We ran DFT (r2SCAN) on tetragonal Co4Lu5Ge10 (P4/mbm) and found that its E_f is -0.6 eV per atom.
When orthorhombic Zn3Ni2La (Pnma) is calculated with DFT (r2SCAN), the E_f is -0.3 eV per atom.
We ran DFT (r2SCAN) on trigonal MoBeO4 (P3121) and found that its E_f is -2.4 eV per atom.
We ran DFT (r2SCAN) on Zn2Ga4Se5S3 (Cm) and found that its E_f is -0.8 eV per atom.
We ran PBE0 on orthorhombic Y2BaSiO3N2 (Fmmm) and found that its E_f is -2.5 eV per atom.
When trigonal BiMgSrI (P-3m1) is calculated with r2SCAN+rVV10, the E_f is -1.2 eV per atom.
When monoclinic (CH4)8(CS2) (C2) is calculated with r2SCAN+rVV10, the E_f is -0.2 eV per atom.
We ran DFT (r2SCAN) on tetragonal SnCo2Nb2 (P4/mbm) and found that its E_f is -0.1 eV per atom.
We ran DFT (r2SCAN) on orthorhombic Au4W5Ta5 (Cmmm) and found that its E_f is -0.1 eV per atom.
When trigonal Zn2MgBa3O6 (P3112) is calculated with DFT (r2SCAN), the E_f is -2.4 eV per atom.
When rhombohedral V3RhZn2O8 (R-3m) is calculated with DFT (r2SCAN), the E_f is -2.1 eV per atom.
We ran hybrid DFT (HSE06) on trigonal Ga23Ge2As12P11 (P3m1) (nonmagnetic calculation) and found that its E_f is -0.4 eV per atom.
We ran r2SCAN+rVV10 on Li3Ba3LaSm2O9 (C2221) and found that its E_f is -3.0 eV per atom.
We ran hybrid DFT (HSE06) on Li4Cu2AlSn2BS10 (P2221) and found that its E_f is -0.9 eV per atom.
We ran r2SCAN+rVV10 on rhombohedral W4Ba5O15 (R-3m) and found that its E_f is -2.8 eV per atom.
We ran DFT (r2SCAN) on rhombohedral AlMg3CuS5 (R3m) and found that its E_f is -1.3 eV per atom.
In experiments on LiHg (Pm-3m), the formation enthalpy is -20.8 kcal/mol. We ran DFT (r2SCAN) on CsCl-type LiHg (Pm-3m) and found that its E_f is -0.4 eV per atom.
We ran DFT (r2SCAN) on monoclinic InP2O2N3 (Cm) and found that its E_f is -1.2 eV per atom.
We ran r2SCAN+rVV10 on monoclinic GaZnGeN3 (Cc) and found that its E_f is -0.5 eV per atom.
When AlThF7 (P212121) is calculated with DFT (r2SCAN), the E_f is -4.1 eV per atom.
We ran r2SCAN+U on orthorhombic Mo3Rh2O12 (Cmmm) and found that its E_f is -1.5 eV per atom.
When rhombohedral NiFeTiZrSb2 (R3m) is calculated with r2SCAN+rVV10, the E_f is -0.6 eV per atom.
Experiment gives As2O5 (amorphous) a formation enthalpy of -925 kJ/mol (298.15 K). We ran r2SCAN+rVV10 on tetragonal As2O5 and found that its E_f is -1.3 eV per atom.
When orthorhombic LaNaSb2O7 (Imma) is calculated with DFT (r2SCAN), the E_f is -2.2 eV per atom.
We ran DFT (r2SCAN) on orthorhombic TaAgO3 (Pnma) and found that its E_f is -2.2 eV per atom.
When monoclinic PtNaAsSeS (P21) is calculated with rev-vdW-DF2, the E_f is -0.6 eV per atom.
When orthorhombic NiZrSb (Pnma) is calculated with DFT (r2SCAN), the E_f is -0.7 eV per atom.
When cubic Li12SiH16 (I-43m) is calculated with DFT (r2SCAN), the E_f is -0.3 eV per atom.
When Rb2Zn3Sn2S8 (C222) is calculated with DFT (r2SCAN), the E_f is -0.9 eV per atom.
Measurements on PtS2 (P-3m1) find a formation enthalpy of -110.5 kJ/mol (298 K). We ran HSE06+D3 on PtS2 (R-3m) and found that its E_f is -0.4 eV per atom.
When tetragonal Zn5Tl2Te6 (P-4m2) is calculated with r2SCAN+rVV10, the E_f is -0.5 eV per atom.
When cubic AlRh (Pm-3m) (nonmagnetic calculation) is calculated with DFT (r2SCAN), the E_f is -1.1 eV per atom.